Computed values

Q: What does MACE-MPA-0 (machine-learned potential) give for A15 Ta3Sn?
A: The lowest optical phonon at the zone centre (negative if imaginary) is 60.10 cm⁻¹.